DFT results

LiGaGe2Si5As2 (P31m, No. 157), (0001) facet / r²SCAN+rVV10 (remark: may be polar) / E_surf 0.57 J/m2
BeB2S4 (P4_2/m, No. 84), (1 0 1) facet / DFT (r2SCAN) / E_surf 0.07 J/m2
CuGaGe2P4 (I-42m), (102) surface / DFT (r2SCAN) / E_surf 0.92 J/m2
Bi2Mo3Te3 (C2/m, No. 12), (2 0 -1) facet / r²SCAN+rVV10 / E_surf 0.22 J/m2